Simulation summary

Crystal; Space group; Case; Method; Remark; Result
monoclinic ordered Sn₀.₁₂₅Si₀.₈₇₅; Cm, No. 8; +0.8% biaxial strain in the (001) plane; PBEsol; -; softest optical mode frequency at q = 0 (negative if unstable) 66.37 1/cm
rhombohedral V₂CGe; R3m, No. 160; -; HSE06; doubtful: it includes the strain energy of another functional's geometry; E_form -0.56 eV per atom
tetragonal La₃ZnGa₂; P4/mmm, No. 123; -; r2SCAN; -; "elastic stiffness coefficient c33 78.04 GPa; elastic stiffness coefficient c44 34.27 GPa; direction-averaged ω_p 3.330 eV; unscreened plasma energy in the basal plane 3.273 eV; unscreened plasma frequency along c 3.442 eV; ρ_0λ averaged over transport directions 21.97 10⁻¹⁶ Ω m²"
tetragonal Cu₂CoHfSe₄; I4̄2m, No. 121; -; SevenNet-l3i5 (machine-learned potential); -; volume 22.9 Å3/atom